Al2O3 (No. 12); r²SCAN; net moment 0.00 μB per atom
TiSeF8 (No. 14); r²SCAN+rVV10; density 3.57 g/cm³; energy above competing phases -25 meV/atom; cohesive energy 4.24 eV/atom
W3Ge2 (No. 12); r²SCAN; density 12.26 g/cm³; energy above competing phases 105 meV/atom; cohesive energy 6.23 eV/atom; states at Fermi level 0.36 per eV per atom
ZrTi2Si (No. 141); r²SCAN; largest atomic moment 0.62 μB; magnetisation 0.00 T; size of the spin polarisation at Fermi level 0.00 %; lead of parallel spins over the best other order -17 meV per magnetic atom
SrSnN2 (No. 166); r²SCAN; bulk modulus 142 GPa
Li2Fe2Ru2O9 (P3c1); HSE06; computed least direct gap 2.16 eV
Cu5GaO3S (Pca21); r²SCAN+rVV10; energy of formation -0.74 eV per atom
Mn2Fe5GaN8(112) (No. 119); r²SCAN; surface energy 1.62 J/m²
YAu3P2 (No. 164); r²SCAN+rVV10; density 10.94 g/cm³; energy above competing phases 213 meV/atom; cohesive energy 4.27 eV/atom; states at Fermi level 0.36 per eV per atom
ScMgCu4 (F-43m), (111) surface; r²SCAN; surface energy 1.62 J/m²
Sc2Ta2N (No. 98); r²SCAN; volume 17.3 Å³ per atom
NiAl3Ge3 (No. 160); r²SCAN; energy of formation -0.15 eV per atom
Li3MgNiZn3P4 (No. 215); r²SCAN; energy of formation -0.55 eV per atom
BeNiAlO4 (No. 62); r²SCAN+U; computed band gap 0.13 eV
Ti4Mn6AlGe (No. 166); r²SCAN; volume 14.5 Å³ per atom
CaTiN2 (No. 59); derived from r²SCAN and from AFQMC on cohesion (with the RPA's size correction); cohesive energy per volume by AFQMC 0.413 eV/Å³